Crystal & Symmetry & Case & Method & Theoretical electronic band gap [eV] & experiment \\
\hline
GeBi4Te7 & P-3m1 & -3% biaxial strain in the (0001) plane, other dimensions held & rVV10 & 0.43 & unstrained GeBi4Te7 (P-3m1): band gap = 0.21 eV (electrical resistivity) \\
Fr2NbSeI5 & I4mm & - & DSH & 2.34 & - \\
silver zinc phosphate & I-4 & - & MS0 & 2.22 & - \\
CoSn2 & I4/mcm & +3% uniaxial strain along [110], other dimensions held & HSE06 & 0.00 & - \\
Rh2CdHg3 & Cmmm & +1.5% uniaxial strain along [010] & SOGGA11 & 0.00 & - \\
2H-BaNiO3 & P63/mmc & -1.5% biaxial strain in the (10-10) plane & HSE12s & 3.48 & - \\
Ti2WAl5 & Pmm2 & - & HSE06 & 0.00 & - \\
Al3As2Sb & I-4m2 & at 4 GPa & HSEsol & 1.58 & - \\